Computed values

| crystal | space group | theory | remark | result | measured |
|---|---|---|---|---|---|
| rhombohedral InGa2B2Sb5 | R3m, no. 160 | DFT-PBEsol | - | elastic constant C44 29.54 GPa; Poisson's ratio (Hill average) 0.286; Vickers hardness (empirical estimate) 4.476 GPa; longitudinal speed of sound in a polycrystal 4.117 km/s; transverse speed of sound in a polycrystal 2.252 km/s; elastic Debye temperature 255.2 K | - |
| Ta5Fe | P4/mmm | r²SCAN+SOC | - | density of states within about 0.2 eV of the Fermi level 0.872 states/eV per atom; largest spin moment on one atom 1.738 μB; largest orbital moment on one atom, in size 0.065 μB | - |
| rhombohedral ordered IrBiSe0.25S0.75 | R3, no. 146 | DFT-r2SCAN | - | hole mass (harmonic mean over directions) 0.397 m_e; highest zone-centre vibration of the computed cell 321.4 cm⁻¹; energy of mixing from IrBiSe and IrBiS in the P213 structure 7.641 meV/atom | - |
| monoclinic ordered Ba0.25Sr0.5Ca0.25Se0.25S0.75 | Pm, no. 6 | optB88-vdW | - | formation energy -2.46 eV per atom | - |
| NaCP | Cc | DFT (LDA) | - | mean electron effective mass 0.46 electron masses | - |
| orthorhombic SbNbO4 | Cmc21, no. 36 | DFT-HSE06 | - | density 5.526 g/cm³; mean distance to the nearest neighbour 1.938 Å; lattice constant a 3.912 Å; lattice constant b 14.70 Å; lattice constant c 5.823 Å; mean distance from Sb to its 7 nearest neighbours 2.521 Å | SbNbO4 (stibiocolumbite, Pna21): density 5.68 g/cm³ |
| Hf2S | P63/mmc | DFT-r2SCAN | - | bulk modulus 143 GPa | - |
| rhombohedral Sc2BaSnO6 | R3, no. 146 | DFT-PBEsol | without LO-TO splitting | highest zone-center phonon frequency 672 cm⁻¹ | - |
| monoclinic La4C4SO3 | Cm, no. 8 | MACE-MPA-0+D3(BJ) (machine-learned potential) | - | formation energy -1.74 eV per atom | - |
| MgAgCl3 | R-3 | DFT-PBEsol | - | static dielectric constant 9.1 | - |
| MgTaRu2 | P4/mmm | MACE-MPA-0 (machine-learned potential) | - | bulk modulus 177 GPa | - |
| Cd2SnO4 | C2/m | DFT-PBEsol | - | theoretical smallest direct gap 0.703 eV | - |